Crystal; Case; Functional; ²⁷Al quadrupolar coupling constant [MHz]; Voronoi atomic spin population ρ [electrons]
w-AlN; Ga–S complex (GaAl–SN), charge 0, spin 1/2, about Cs symmetry, nucleus: Al with 4 N at 1.86 to 1.91 Å, 3.31 Å from the atom with the most spin; r2SCAN on HSE06 geometries; -2.95; 0.012